[r²SCAN] wurtzite Al0.67Sc0.33N with substitutional Be on 18.8% of cations, charge-compensated by N vacancies on 6.25% of the N sublattice, zero stress, one Al23Sc16Be9N45 special quasirandom structure (SQS) (remark: the same calculation in r2SCAN+rVV10 missed its lab check): high-frequency dielectric constant perpendicular to the c axis = 4.96, ε_∞ parallel to c = 5.22
[r²SCAN] O-doped wurtzite Al0.75Sc0.25N with O on 6.25% of anion sites and charge-compensating vacancies on 2.08% of cation sites, zero stress, one Al35Sc12N45O3 special quasirandom structure (SQS) (remark: the same calculation in r2SCAN+rVV10 missed its lab check): high-frequency dielectric constant perpendicular to the c axis = 4.64, ε_∞ parallel to c = 4.80
[r2SCAN+rVV10] wurtzite AlN with Mg on 16.7% of the cation sites and Ta on 8.33% of the cation sites, (0001) film at -1% biaxial strain, one quasi-random Al36Mg8Ta4N48 cell (remark: this method missed its lab check): high-frequency dielectric constant perpendicular to the c axis = 4.55, ε_∞ parallel to c = 4.81
[r²SCAN] wurtzite Al0.75Sc0.25N with substitutional Ca on 6.25% of cations, charge-compensated by N vacancies on 2.08% of the N sublattice, zero stress, one Al33Sc12Ca3N47 special quasirandom structure (SQS) (remark: the same calculation in r2SCAN+rVV10 missed its lab check): high-frequency dielectric constant perpendicular to the c axis = 4.90, ε_∞ parallel to c = 5.14
[HSE] wurtzite GaN with Ca on 8.33% of the cation sites and Ge on 8.33% of the cation sites, stress-free, one quasi-random Ga40Ca4Ge4N48 cell (remark: the same calculation in r2SCAN+rVV10 missed its lab check): high-frequency dielectric constant perpendicular to the c axis = 5.16, ε_∞ parallel to c = 5.29
[r2SCAN+rVV10] hexagonal wurtzite Al0.75Sc0.25N with a cation-site Si fraction of 4.17% and an anion-site C fraction of 4.17%, zero stress, one Al34Sc12Si2C2N46 special quasirandom structure (SQS) (remark: this method missed its lab check): high-frequency dielectric constant perpendicular to the c axis = 4.90, ε_∞ parallel to c = 5.15
[r²SCAN] wurtzite GaN with 8.33% Be and 8.33% Ge on the cation sublattice, zero stress, one Ga40Be4Ge4N48 special quasirandom structure (SQS) (remark: the same calculation in r2SCAN+rVV10 missed its lab check): high-frequency dielectric constant perpendicular to the c axis = 5.35, ε_∞ parallel to c = 5.54
[DFT-LDA] wurtzite AlN with Ga on 16.7% of the cation sites and Y on 16.7% of the cation sites, stress-free, one quasi-random Al32Ga8Y8N48 cell (remark: the same calculation in r2SCAN+rVV10 missed its lab check): high-frequency dielectric constant perpendicular to the c axis = 5.29, ε_∞ parallel to c = 5.40